compound  symmetry  case  theory  remark  ε(0)
Ba2HFI2  #115  lattice parameters set to Ba2HFBr2 values  r²SCAN  -  8
Bi4O7  #2  +3% isotropic strain within the (100) plane  PBEsol  doubtful  45